DFT results

The (100) facet of palladium silicide (P4/nmm) (d<sub>slab</sub> = 7.4 Å) was studied in TM (remark: doubtful: it includes the strain energy of another functional's geometry), where its surface energy γ equals 1.69 J m⁻².
Within LDA, the (001) facet of Fe<sub>2</sub>Al (I4<sub>1</sub>/amd) (d<sub>slab</sub> = 16.7 Å) (remark: doubtful: it includes the strain energy of another functional's geometry) is found to have a surface energy γ of 2.13 J m⁻².
Within PET-MAD-S 1.6 (machine-learned potential), the (100) surface of Cd3Hg2S3Se2 (C2) (18.8 Å film) is found to have a surface energy γ of 0.52 J m⁻².
Within r2SCAN, the (001) facet of NbSn (Cmcm) (d<sub>slab</sub> = 17.7 Å) is found to have a surface energy γ of 1.87 J m⁻².
The (100) surface of RbAgO2 (Cmcm) (11.6 Å film) was studied in HSE06, where its surface energy γ equals 0.19 J m⁻².
Within PET-MAD-S 1.6 (machine-learned potential), the (100) surface of MoPt2 (Immm) (6.9 Å film) is found to have a surface energy γ of 2.76 J m⁻².
Within PBEsol, the (101) surface of MgZrN2 (I41/amd) (8.0 Å film) is found to have a surface energy γ of 1.64 J m⁻².
Within HSE06, the (10-11) facet of TaPd<sub>3</sub> (P6<sub>3</sub>/mmc) (d<sub>slab</sub> = 13.2 Å) (remark: doubtful: it includes the strain energy of another functional's geometry) is found to have a surface energy γ of 2.08 J m⁻².
Within SevenNet-0 (machine-learned potential), the (0001) facet of VMo<sub>4</sub> (R-3m) (d<sub>slab</sub> = 13.4 Å) is found to have a surface energy γ of 3.23 J m⁻².
The (110) facet of YIrGe (Pnma) (d<sub>slab</sub> = 3.6 Å) was studied in PBEsol, where its surface energy γ equals 1.82 J m⁻².
Within HSE06, the (0001) facet of VRh<sub>3</sub> (P6<sub>3</sub>/mmc) (d<sub>slab</sub> = 12.8 Å) (remark: doubtful: it includes the strain energy of another functional's geometry) is found to have a surface energy γ of 2.58 J m⁻².
Within PBEsol, the (101) facet of Sc<sub>5</sub>Pd<sub>4</sub>Zn (P4/mmm) (d<sub>slab</sub> = 9.6 Å) is found to have a surface energy γ of 1.81 J m⁻².